Computed values

V_Si near the HfO2/Si(001) interface, 1.6 Å into the Si from interface 2, the lower (001) face of Si against HfO2, at a site bonded to 4 Si, Fermi level at the VBM of Si, against Si by HSE06 hybrid DFT (remark: one site in one model; includes a wider rearrangement of the stack; not checked against measurements) => ΔEf, charge state -2 4.27 eV
(-111) surface of monoclinic HfO2, originally clean, then dosed with 0.8 HCl per nm², recoil ejection of HfCl from the surface, one trajectory at a recoil energy of 22.91 eV, collective outward-normal kick to HfCl including bridging ligands, 6 Hf-O and 2 Cl-Hf surface bonds, Hf 1.82 Å below the highest atom, 1.31 nm² cell, 0 K, departing species defined as the kicked atoms and any ligands hanging on them, excluding any that split off by r²SCAN molecular dynamics => E⊥ of the departing fragment at 11.8 fs 20.67 eV, E⊥ of the departing fragment at 23.8 fs 17.33 eV, E⊥ of the departing fragment at 37.3 fs 14.03 eV, E⊥ of the departing fragment at 52.3 fs 11.15 eV, E⊥ of the departing fragment at 68.8 fs 8.46 eV, E⊥ of the departing fragment at 88.3 fs 5.77 eV
amorphous In-Ga-Zn oxide (In:Ga:Zn = 10:1:1), In atom (bonded to 6 O; 3.72 Å from the defect) at interstitial H (charge -1; as a hydroxyl; nearest metals In at 2.5 Å, In at 2.7 Å, In at 2.8 Å, Ga at 2.8 Å and Ga at 2.9 Å) by LAK on r²SCAN geometries (remark: such values missed their lab check, which had only other elements; a learned potential made the glass; it may ionize in a larger cell; metals trap two of the electrons, and in HSE06 such forms are almost never as stable as charge +1) => ¹¹⁵In quadrupolar coupling constant C_Q 139 MHz
amorphous oxide of Ga and Zn in the atomic ratio 1:2, O atom (bonded to 2 Ga and 1 Zn; to 2 Ga and 2 Zn without the defect; 2.97 Å from the defect) at an O vacancy holding one H (charge -1; as H on metal; the missing O was bonded to 1 Ga and 3 Zn; nearest metals Ga at 1.7 Å, Zn at 1.9 Å, Zn at 2.1 Å, Zn at 2.3 Å and Ga at 3.5 Å) by r2SCAN meta-GGA (remark: not checked against measurements; a learned potential made the glass; metals trap two of the electrons, and in HSE06 such forms are almost never as stable as charge +1; without the cell's charged background, about 0.2 eV higher per unit of positive charge; with the core hole its sign may differ) => initial-state O 1s core-level binding energy shift relative to the O average in the defect-free film -0.17 eV, ΔEB(O 1s, initial state) with respect to the same site in the defect-free cell -0.05 eV
GaN(0001), with three Cl for every four top Ga atoms, ligand transfer Cl* + Hacac → acac* + HCl, which hands acac to a top Ga atom (originally bonded to 3 N and 2 Cl), 1.05 nm² cell by rev-vdW-DF2//r²SCAN+rVV10 (remark: r2SCAN+rVV10 missed its lab check on barriers; a higher saddle may lie on the way; includes a rearrangement after desorption; other bonds change too; the polar slab has an unscreened field) => overall barrier including desorption (largest rise from any state to a later one) 1.24 eV
single Pb adatom on a WSe2 monolayer by r²SCAN+rVV10 => shortest interatomic distance to Se at the equilibrium adsorption site (lowest in energy) 2.80 Å, elevation above the unadsorbed surface's outermost atom at the energetically lowest site 2.75 Å, Bader charge at the lowest-energy site 0.17 e, adatom spin moment magnitude (Hirshfeld) at the preferred adsorption site 1.49 μB
a single Re adatom on bare tetragonal W2N(001), of the β-Mo2N type by r²SCAN+rVV10 (remark: this method missed its lab check on metal adatoms; the adatom is only metastable, as it can enter the surface; the adatom is metastable, as it's lower once it enters or rearranges the surface; functionals disagree on its spin; the slab's magnetism may be an artefact; the surface is metastable, as it has a lower form) => adsorption energy relative to the free atom (negative = bound) -5.744 eV
SiH2I adsorbed on Si-terminated NbSi2(10-12) precovered with 5.2 I per nm², 1.53 nm² cell by rev-vdW-DF2 (remark: the surface itself rearranges; an adsorbed state may be short-lived) => net Bader charge of the adsorbate -0.09 e, work function change upon adsorption, ΔΦ 0.17 eV, highest harmonic vibrational frequency of the adsorbate 2147 cm-1
elementary step CH3CH2I(ad) → CH3CHI(ad) + H(ad) on acac-modified Mo(110) (ligand density 2.3 nm⁻²), 1.75 nm² cell, acac: acetylacetonate by harmonic transition-state theory on optB88-vdW//rev-vdW-DF2 (remark: the same calculation in rev-vdW-DF2 missed its lab check on clean surfaces' barriers; an adsorbed state may be short-lived; the layer has a lower arrangement that the search missed) => log₁₀(k_−1/s⁻¹), reverse step, per site with θ = 1 for each reacting adsorbate, T = 300 °C 6.0
Ti-for-Sc substitution at the Al3Sc(111)‖w-AlN(000-1) (N-terminated) coincidence interface, energetically preferred site, 1.16 nm² of interface per solute atom, 4:13 surface cells matched at 13.9°, mismatch strain of 3.2% and 3.2% taken up by AlN by r2SCAN meta-GGA (remark: an idealized interface, with no sites tried inside the AlN) => shortest Ti–Al interatomic distance involving the solute 2.78 Å, shortest Ti–Sc interatomic distance involving the solute 3.71 Å, QTAIM charge of the Ti solute 0.97 e, Hirshfeld-projected local moment on the Ti impurity atom 0.00 μB, Voronoi atomic volume of segregated Ti 17.7 Å3
H interstitial near the interfaces of Hf0.5Zr0.5O2 on SiO2 on Si(001), 3.1 Å into the amorphous Hf0.5Zr0.5O2 from interface 2, the first interface of SiO2 with Hf0.5Zr0.5O2, bonded to 1 O at charge +1, bonded to 2 Hf + 1 Zr at charge -1 by HSE06 hybrid DFT (remark: one site in one model; one charge is only metastable; the glass itself may hold the carrier; the H stays a proton, with its electrons on the stack's own atoms; this method missed its lab check) => mass-weighted displacement ΔQ between charge states +1 and 0 3.8 amu^½ Å
C grain-boundary diffusion in fcc Cu along the Σ5 (310)[001] symmetric tilt boundary by GGA-PBEsol (remark: the same calculation in r2SCAN missed its lab check) => Q along [001] (formation + migration) 0.77 eV, Q along [1-30] (formation + migration) 1.14 eV, change in diffusion activation energy from bulk to boundary (direction of lowest activation energy) -0.43 eV, activation energy in the easiest direction minus the bulk value, plus the segregation energy -1.38 eV
a-Ta2O5 with OH coverage of 4.7 nm⁻², C atom (in C4H10Al; bonded to 2 H, C and Al; one of 2 alike) of the adsorbed product of the step O-H* + AlEt3 → O-AlEt2* + C2H6, areal coverage of 0.79 per square nanometer by r²SCAN on r²SCAN+rVV10 geometries (remark: one small patch, and a learned potential made the glass; the surface is metastable, as it has a lower form; the product may have lower forms) => ground-state partial charge on C from Bader analysis -0.58 e, Bader charge on C in the core-hole state, including the charge of the hole -1.30 e, adsorbate's uptake of Bader electrons in response to core ionisation (overstates the charge transfer) 0.10
bulk InAs (F-43m) in which 3.12% of the arsenic sites are occupied by antimony (impurity density 5.6×10²⁰ cm⁻³), neutral dopants in a periodic supercell, lattice constants fixed at the undoped r2SCAN+rVV10 values, without SOC by LAK on r²SCAN geometries (remark: not checked against measurements) => rms electron–impurity matrix element times supercell volume at momentum transfer 0.90 Å⁻¹, 1.27 eV from the band edge 60 eV Å³
[Bi(NO3)2(H2O)4]⁺ in aqueous solution, distorted dodecahedral, singlet, ligand bound by 4 O; ligand, in any protonation state: nitrate by ωB97M-V/SMD//B3LYP-D4 with no outer waters => highest occupied MO energy -10.987 eV, lowest unoccupied MO energy (orbital may be spatially diffuse) 0.112 eV, implicit solvation energy -425.1 kJ/mol, dipole moment (origin at the center of mass) 0.94 D
vitreous GeSe2, one He atom, most favorable site in one cell, center to nearest glass atom 3.35 Å before insertion, shortest contact after insertion 3.37 Å for He–Se by PBE0-D3(BJ) on r²SCAN+rVV10 geometries (remark: not checked against measurements; a learned potential made the glass) => solution energy (relative to the free gas, negative if bound) -0.03 eV
a-SiO2 with F at an areal density of 4.1 × 10¹⁴ cm⁻², etch step (*O)SiF3 + HF(g) + NH3(g) → *OH + NH3(g) + SiF4(g) (HF breaking the last Si-O back bond, with NH3 as the proton's relay; once the site has reacted with 2 HF), reaction site: Si, initial bonds to F: 1.56, 1.57 and 1.57 Å, to O: 1.60 Å, bond broken: 1.60 Å, cell area: 1.45 nm² by r²SCAN+rVV10 (remark: not checked against measurements; one patch of a glass that a learned potential made; one site of one small amorphous model; the surface is metastable, as it has a lower form) => net energy change from isolated reactants to isolated products -0.03 eV, energy of reaction from infinitely separated reactants to surface-bound products prior to desorption -0.94 eV, product desorption energy (total for both gas molecules) 0.91 eV
single He atom inserted into amorphous WSi2, in one cell, at the highest saddle of the easiest endless path, with nearby atoms W 1.81, Si 2.23, W 2.38 Å away, without zero-point energy by RPBE on rescaled r²SCAN geometries (remark: not checked against measurements; a most stable site has a host atom moved to another place, and a lower one may have been missed; for H in metallic glasses such barriers are mostly above the measured ones; a learned potential made the glass) => diffusion energy barrier 2.36 eV
fluorinated wurtzite ZnO(10-10), with 11.9 F per nm², surface O atom (bonded to 3 Zn; 2.7 Å below the adsorbate-free surface's top heavy atom) beside intact adsorbed aniline, coverage 0.75 per nm² by r²SCAN on r²SCAN+rVV10 geometries (remark: the surface is metastable, as it has a lower form; a bond of the surface opens) => ground-state partial charge on O from Bader analysis -1.24 e, Bader charge on O in the core-hole state, including the charge of the hole -0.77 e
the first transition state in the aqueous cleavage of the Zr-O bond of Zr(OH)3-OZr(OH)3 (a cluster model of ZrO2) by NH2OH (by its O), 3 further explicit waters, etchant at 1 mol/L, a path on which the metal first binds the new group; at this point: Zr-O forms and H transfer by B3LYP-D4/C-PCM => Zr–O_LG distance (LG: leaving group) 2.145 Å, imaginary frequency magnitude 116 cm-1, forming Zr–O bond distance 3.071 Å, forming bond–leaving group bond angle 73 degrees
atomic chlorine on the aluminum/rhodium-terminated RhAl(110) surface precovered with iodine at 4.9 atoms/nm², simulation cell of 1.01 nm² in the surface plane by rev-vdW-DF2 => net Bader charge of the adsorbate -0.69 e, work function change upon adsorption, ΔΦ 0.16 eV, highest harmonic vibrational frequency of the adsorbate 236 cm-1
amorphous oxide of In and Zn in the atomic ratio 2:1, In atom (bonded to 6 O; 3.75 Å from the defect) at an O vacancy (charge +2; the missing O was bonded to 3 In; nearest metals In at 2.3 Å, In at 2.7 Å, In at 2.8 Å, Zn at 2.9 Å and Zn at 3.0 Å) by LAK on r²SCAN geometries (remark: such values missed their lab check, which had only other elements; a learned potential made the glass; includes a lasting rearrangement of the glass) => ¹¹⁵In quadrupolar coupling constant C_Q 153 MHz
4H-SiC, defect pair of beryllium on the silicon site and boron on the carbon site, 4H polytype, charge 0, spin 1/2, on the hexagonal site of Si and the quasi-cubic site of C, about Cs symmetry, nucleus: Si with 3 C at 1.87 to 1.90 Å and 1 B at 1.93 Å, 1.93 Å from the atom with the most spin by r²SCAN on HSE06 geometries (remark: this charge is never the stable one; probably depends on the cell's size) => N↑ − N↓ in the atom's Voronoi cell 0.000 electrons
pristine rhodium (111) substrate, C atom (in CO; bonded to O, and to 3 Rh of the surface; one of 2 alike) of the adsorbed product of the step Co(C5H5)(CO)* → Co(C5H5)* + CO* (earlier: CoCp(CO)2 dissociates at its bond to CO), areal coverage of 1.01 per square nanometer by PBEsol ΔSCF on r²SCAN+rVV10 geometries (remark: not checked against measurements; may be in another magnetic state; the product may have lower forms) => C 1s binding energy plus the adsorbate-free surface's work function, minus the 1s binding energy of C bonded to O and Co in gas-phase CoCp(CO)2 -2.16 eV